Computed values

PdCo2Si6 in P-3m1, Cu substituting for Pd, 1 in 4
functional: r2SCAN meta-GGA
density of states within about 0.4 eV of the Fermi level: 0.223 states/eV per atom

Sn2Si4C3Ge3 in Cm
functional: DFT (PBE)
remark: doubtful: it includes the strain energy of another functional's geometry
energy of formation: 0.48 eV per atom

Janus SnSSe, 2D sheet, 4-layer stack
functional: DFT (PBEsol)
calculated smallest direct gap: 0.820 eV

GeSc2SeTe3, neutral vacant Te site (site 2 of 3) in a sheet, 28-atom cell, chemical potentials of the pure elements
functional: DFT (PBEsol)
defect formation energy: 3.45 eV

ordered Hg0.4Zn0.6S0.8Se0.2 in Imm2
functional: DFT (PBEsol)
calculated band gap: 0.43 eV

SiC in Imm2, neutral vacant C site (site 2 of 3), 30-atom simulation cell
functional: DFT (PBE)
calculated gap between filled and empty levels: 0.000 eV

LiSc2Pt in Fm-3m
functional: DFT (PBEsol)
density of states within about 0.2 eV of the Fermi level: 0.739 states/eV per atom
mean Fermi velocity: 2.280 10⁵ m/s

B20 AlPt, (001) surface, 12.2 Å thick
functional: r2SCAN meta-GGA
surface energy: 1.55 J/m²